DFT results

Crystal	Space group	Theory	Result
InCu<sub>2</sub>BS<sub>4</sub>	I-4, No. 82	r2SCAN meta-GGA	lowest optical phonon at the zone centre (negative if imaginary) 76.00 cm⁻¹; mean lattice thermal conductivity at 300 K 4.337 W/(m K); lattice thermal conductivity across the c axis at 300 K 4.245 W/(m K); lattice thermal conductivity along the c axis at 300 K 4.521 W/(m K); mean lattice thermal conductivity at 300 K with a single isotope of each element 4.377 W/(m K)
Ti<sub>2</sub>B	R3m, No. 160	DFT (PBEsol)	lowest optical phonon at the zone centre (negative if imaginary) 71.57 cm⁻¹